{"compound": "BiGaSe", "space_group": "P3m1, No. 156", "method": "r2SCAN+rVV10", "layer strain upon isolation from the bulk [%]": 0.0, "basal spacing of the crystal [angstrom]": 7.40, "shortest interlayer contact [angstrom]": 4.03}
{"compound": "Nb3Se2", "space_group": "I4/mmm", "method": "r2SCAN+rVV10", "layer strain upon isolation from the bulk [%]": 0.0, "basal spacing of the crystal [angstrom]": 8.46, "shortest interlayer contact [angstrom]": 3.77}